DFT results

With HSE, we obtain for a pair made of Hf on the Si site and interstitial F in quartz (SiO2) (space group P3221, trigonal) (net spin 0 μB at charge +1 and 1 μB at charge 0, in a metastable form at charge +1) (remark: the same atoms are lower as another defect; one vibration describes it poorly; such values missed their lab check) an effective harmonic phonon energy of the q = +1 potential energy curve in the +1/0 configuration coordinate diagram of 35 meV, a dimensionless Huang–Rhys coupling constant S for the defect relaxing in charge state 0 from its charge +1 geometry of 170, an effective harmonic phonon energy of the q = 0 potential energy curve in the +1/0 configuration coordinate diagram of 25 meV and an emission linewidth at 0 K for electron capture by the +1 charge state of 1.13 eV.

Calculations on one H sitting in an O vacancy of amorphous In-Si oxide having In:Si = 14:1 (mean over sites) with HSE (remark: a learned potential made the glass; not checked against measurements; the RPA puts such levels lower in energy; some of its traps are shallow in r2SCAN, and may ionise in a larger cell; leaves out sites that trap nothing; at some sites another trap is over 1 eV lower) yield an E_c − ε(−1/+1) of -1.11 eV and a trap depth below E_C of the (+1/-1) level, after any downhill migration hop in each charge state of -1.34 eV.

Calculations on [AsO3(C6H5O2)]2− in water (tetrahedral, singlet, ligand bound by 1 phenolic O, protonated at phenolic O; ligand, in any protonation state: catecholate) with ωB97M-V/SMD//B3LYP-D4 with no outer waters yield an E_HOMO of -8.156 eV, a LUMO energy (may be a diffuse state) of 0.965 eV, a gas-to-solution transfer energy (continuum solvent model) of -857.5 kJ/mol and a magnitude of the dipole moment with the center of mass as origin of 14.15 D.

With r2SCAN on r2SCAN+rVV10 geometries, we obtain for intact adsorbed SiMe3(NEt2) on uncovered (110) face of tungsten (coverage 0.88 per nm²) a work function of the adsorbate-covered surface of 3.37 eV.

With RPBE//r2SCAN+rVV10, we obtain for the ligand transfer Cl* + Hhfac → hfac* + HCl, which hands hfac to a top Ga atom (originally bonded to 3 N and 2 Cl) on GaN(0001) with 3 Cl per 4 outermost Ga atoms (1.05 nm² cell) (remark: not checked against measurements; includes a rearrangement after desorption; other bonds change too; the polar slab has an unscreened field) a desorption energy of the product molecule of -1.03 eV.

Calculations on Sb on the Y site in cubic Y2O3 (space group Ia-3, cubic) (in its lowest form at each charge) with HSE (remark: its two charges lie on unlike sites or axes; not checked against measurements) yield an ε(−2/0) − E_v of 4.50 eV, a d(E_T − E_V)/dp, 0/-2 level of 38 meV/GPa and a d[E_C − ε(0/-2)]/dP of -9 meV/GPa.

With r2SCAN+rVV10, we obtain for the reaction Si2H6(g) → Si2H5* + H* (dissociative adsorption; Si2H5 goes to the Ge atom and H to the B atom) at the two atoms of one dimer (bare Ge and bare B) on clean Ge(001)-2×1 (2.56 nm² cell) (remark: not checked against measurements) an adsorption energy prior to reaction, negative for binding of -0.53 eV and an energy of the product at the best site found, relative to the separated reactants of -1.88 eV.

With PBEsol + Boltzmann transport with a constant relaxation time, we obtain for VP2 (space group C2/m, monoclinic) (r2SCAN structure, axes b < c < a) (remark: the same calculation in r2SCAN missed its lab check on Hall coefficients for a constant mean free path; a component's sign depends on the scattering that is assumed) an orientationally averaged weak-field ordinary Hall coefficient at 295 K of -23.6 ×10⁻¹⁰ m³/C.

With LAK on r2SCAN+rVV10 geometries, we obtain for 2H-MoS2:Ti (P63/mmc, [Ti] = 3.7×10²⁰ cm⁻³, 2% of Mo sites) (bulk layered crystal, periodic array of neutral dopants, at the undoped r2SCAN+rVV10 lattice, no spin-orbit coupling) (remark: not checked against measurements; its carriers just fill a band of the ordered array, and might be free in a random alloy) a theoretical change in E_g with doping (host-like valence edge to host-like conduction edge) of -0.078 eV.

Calculations on an O atom (bonded to 1 In and 3 Zn; 2.93 Å from the defect) at an O vacancy holding one H (charge -1; as H on metal; the missing O was bonded to 3 In and 1 Zn; nearest metals In at 2.0 Å, Zn at 2.4 Å, In at 2.4 Å, In at 2.5 Å and Zn at 2.9 Å) in non-crystalline In–Ga–Zn oxide with [In]:[Ga]:[Zn] = 2:1:3 with LAK on r2SCAN geometries (remark: such values missed their lab check; a learned potential made the glass; metals trap two of the electrons, and in HSE06 such forms are almost never as stable as charge +1; includes a lasting rearrangement of the glass) yield a ¹⁷O quadrupole coupling constant (C_Q) of 2.58 MHz.

Calculations on Ir on the Ti site in rutile (TiO2) (charge +1, spin 1, about D2h symmetry, nucleus: O with 3 Ti at 1.94 to 1.98 Å, 4.57 Å from the atom with the most spin, mean of 8 alike) with HSE yield a Fermi contact hyperfine coupling a_iso of ¹⁷O of -0.20 MHz, an A_dip(¹⁷O) (A∥ = A_iso + 2A_dip) of -0.35 MHz, a local spin population from Voronoi analysis of 0.003 electrons and a p contribution to the site's PAW-sphere spin magnetisation of 0.003 electrons.

Calculations on one H sitting in an O vacancy of amorphous In-Sc oxide having In:Sc = 5:1 (mean over sites, Fermi level at the conduction band minimum, against ½O2 and ½H2) with DD-PBE0 (remark: a learned potential made the glass; not checked against measurements) yield a formation energy of the defect in the +1 charge state of 3.49 eV.

Calculations on CH2CH2OH adsorbed on a (110) molybdenum surface already carrying 2.3 acetylacetonate groups per square nanometer (1.75 nm² cell, acac: acetylacetonate) with r2SCAN+rVV10//rev-vdW-DF2 (remark: the same calculation in rev-vdW-DF2 missed its lab check on clean surfaces; the layer has a lower arrangement that the search missed; the clean surface was searched harder than the layer; the clean surface's cell may differ in width) yield a shift in adsorption energy vs. the clean surface (positive if weaker) of 0.35 eV.

Calculations on the reaction SiH2I2(g) → SiH2I* + I* (dissociative adsorption; SiH2I goes to the Si rest atom and I to the Si adatom) at an adatom and the nearest rest atom (bare Si and bare Si) on clean Si(111)-2×2 adatom surface (1.54 nm² cell) with transition-state theory on r2SCAN+rVV10 (remark: this method missed its lab check on barriers) yield a base-10 logarithm of the per-site rate (s⁻¹, per free site) of barrier crossing from the gas at 1 Torr and 400 °C of 2.3, a base-10 logarithm of the per-site rate (s⁻¹, per free site) of barrier crossing from the gas at 1 Torr and 600 °C of 1.9, a base-10 logarithm of the per-site rate (s⁻¹, per free site) of barrier crossing from the gas at 1 Torr and 800 °C of 1.7, a base-10 logarithm of the per-site rate (s⁻¹, per free site) of barrier crossing from the gas at 1 Torr and 1000 °C of 1.6, a log10 of the rate constant in s⁻¹ from the adsorbed state at 400 °C of 10.3 and a log10 of the rate constant in s⁻¹ from the adsorbed state at 600 °C of 10.7.

With HSE06 on r2SCAN geometries, we obtain for an O atom (bonded to 1 In, 1 Ga and 1 Zn; 2.71 Å from the defect) at interstitial H (charge +1; as a hydroxyl; nearest metals Zn at 2.3 Å, Ga at 2.5 Å, Zn at 2.5 Å, In at 2.7 Å and Ga at 2.9 Å) in amorphous In-Ga-Zn oxide (In:Ga:Zn = 2:1:2) (remark: such values missed their lab check; a learned potential made the glass) a ¹⁷O quadrupole coupling constant (C_Q) of 4.89 MHz.

Calculations on a pair made of Sc on the Mg site and a vacancy on the Mg sublattice in B1 MgO (charge +1, spin 1, about C2v symmetry, nucleus: Mg with 6 O at 2.06 to 2.12 Å, 2.12 Å from the atom with the most spin) with r2SCAN on HSE06 geometries (remark: HSE06, which gave the structure, may spread the hole too far; the isotropic part lacks core polarization) yield a ²⁵Mg Fermi contact term a_iso of 1.73 MHz and an axial component b of the ²⁵Mg hyperfine tensor (A_∥ = A_iso + 2b) of 0.06 MHz.

With HSE, we obtain for La,H-codoped polar orthorhombic HfO2 (Pca2₁) with La on 3.12% of cation sites and H on 1.56% of anion sites (stress-free, one quasi-random Hf31LaO63H cell, single domain, axis 1 the long one and 3 along the polarization as counted from fluorite) (remark: not checked against measurements) a 33 component of the piezoelectric strain tensor d of -1.8 pm/V, a 31 component of the piezoelectric strain tensor d of -4.2 pm/V, a 32 component of the piezoelectric strain tensor d of -1.4 pm/V, a 15 component of the piezoelectric strain tensor d of -3.8 pm/V, a 24 component of the piezoelectric strain tensor d of 5.1 pm/V and an effective piezoelectric coefficient d33,f of a clamped film along c of -3.29 pm/V.

With PBEsol ΔSCF on r2SCAN geometries, we obtain for an O atom (bonded to 3 Zr at 2.04 to 2.16 Å; 4.5 Å into the amorphous ZrO2 from the electrode's outer plane) in a stack of a-ZrO2 between platinum (111) contacts (remark: atoms' shifts narrowly missed their lab check; one small model of the interface; the oxide's binding energies are probably too high) an O 1s core-electron binding energy (CEBE) from the Fermi level, with one-line calibration to experiment of 529.46 eV.

With LAK with a full core hole on r2SCAN geometries, we obtain for an O atom (of a hydroxyl; neighbours Ga at 1.91 Å (which has 4 O), Ga at 1.94 Å (5 O); H at 0.970 Å; 0.97 Å from the defect) at interstitial H (charge +1; as a hydroxyl; nearest metals Ga at 2.4 Å, Ga at 2.5 Å, Ga at 2.9 Å, Ga at 3.0 Å and Ga at 3.0 Å) in a-GaZnO (Ga:Zn = 5:1) (1 eV broadening, energy scale calibrated to ZnO's measured peak) (remark: not checked against measurements; a learned potential made the glass) a X-ray absorption cross-section σ at O K-edge peak 1 of 2 of 1.86 Mb and an O K-edge XAS peak cross-section (peak 2 of 2) of 0.72 Mb.

Calculations on an As vacancy with added F near the interface of Al2O3 on cation-terminated In0.5Ga0.5As(001) (2.0 Å into the In0.5Ga0.5As from interface 1, the upper cation-terminated (001) face of In0.5Ga0.5As against Al2O3) with HISS (remark: one site in one model; includes a wider rearrangement of the stack; not checked against measurements) yield a binding energy E_b referenced to an isolated F atom, positive for a bound state, with the defect charge unchanged at 0 of 4.81 eV, a binding energy E_b referenced to an isolated F atom, positive for a bound state, with the defect charge unchanged at -1 of 3.87 eV, a binding energy E_b referenced to an isolated F atom, positive for a bound state, with the defect charge unchanged at -2 of 5.02 eV, an energy cost of removing the bound F as a free atom with the Fermi energy at the valence band edge E_v of In0.5Ga0.5As of 4.60 eV, an E_bind(F) (isolated-atom reference, exothermic positive, E_F at midgap of In0.5Ga0.5As) of 4.31 eV and an energy released on binding a free F atom with the Fermi level at the bottom of the In0.5Ga0.5As conduction band of 4.72 eV.

With HSE, we obtain for a pair made of Be on the Ga site and a vacancy on the As sublattice in zinc-blende GaAs (space group F-43m, cubic) (in its lowest form at each charge) a lowest principal value of the force dipole tensor at defect charge q = 0 (positive when it dilates the crystal) of -16.6 eV, a middle principal value of the elastic dipole tensor P_ij at q = 0 (positive = expands the crystal) of -6.1 eV and a maximum eigenvalue of the elastic dipole tensor P_ij for q = 0 (positive = expansive) of -2.8 eV.

Calculations on A1 (fcc) Cu as an ideal crystal (pulled normal to (11-1) at 0 K with the lateral lattice held and no shear, in its smallest cell, which allows no slip, tension positive) with r²SCAN yield a stress along the loading direction at 18% strain of 24.2 GPa, a stress along the loading direction at 21% strain of 24.8 GPa, a stress along the loading direction at 21.75% strain of 24.8 GPa, a stress along the loading direction at 22.5% strain of 24.8 GPa, a stress along the loading direction at 24% strain of 24.6 GPa and a stress along the loading direction at 27% strain of 23.8 GPa.

Calculations on Sr on the Al site in ordered Ga0.25Al0.75P (space group P-43m, cubic) (an ordered alloy) with r²SCAN yield a shortest Sr–P separation, defect charge +1 of 2.81 Å, a displacement of Sr from the lattice site in charge state +1 of 0.48 Å, a shortest Sr–P separation, defect charge 0 of 2.78 Å and a displacement of Sr from the lattice site in charge state 0 of 0.39 Å.

With r²SCAN, we obtain for dissolved Pd in Zr (space group P63/mmc) (remark: this method missed its lab check on differences between solutes) an equilibrium activation energy for diffusion by the vacancy mechanism, relative to its most stable site of 3.01 eV.